Computed values

Si, pair made of a Si interstitial and Bi on a lattice site (Si_i–Bi_Si), charge 0, spin 1/2, about Cs symmetry, nucleus: Si with 4 Si at 2.29 to 2.36 Å, 3.69 Å from the atom with the most spin, mean of 2 alike by DD-PBE0 on HSE06 geometries → Voronoi spin population of the atom 0.018 electrons
fluorinated rutile GeO2(110), with 5.6 terminal F and 5.6 bridging F per nm², recoil ejection of Ge from the surface, kick along the outward normal to the Ge atom, which has 4 Ge-O and 2 Ge-F bonds to the surface and lies 1.96 Å below the highest atom, 1.07 nm² cell at 0 K by r2SCAN molecular dynamics (remark: not checked against measurements; it passes close to another atom) → threshold recoil energy for ejection of Ge as GeF2 16.7 eV
aqueous scission of the Si-Si bond in SiF2-Si by HF together with H3O⁺ on the edge of a 10-atom silicon cage terminated with H, a cluster model of Si (100), 1 M pre-complexed etchant, +3 explicit H2O, associative route by ωB97M-V/C-PCM//B3LYP-D4 (remark: this method missed its lab check; no saddle was found, so a constrained structure stands in for it) → Gibbs free energy of TS2 (Si–Si bond cleavage) relative to the separated reactants at 25 °C 127.5 kJ/mol
Pt [No. 225], stretched along [100], otherwise unconstrained by r²SCAN (remark: a lower, probably false magnetic state was set aside; past the first instability in r2SCAN) → minimum eigenvalue of the acoustic tensor at 7.5% tensile strain -9.0 GPa, minimum eigenvalue of the acoustic tensor at 10% tensile strain -20.0 GPa, minimum eigenvalue of the acoustic tensor at 15% tensile strain -48.3 GPa, minimum eigenvalue of the acoustic tensor at 25% tensile strain -81.8 GPa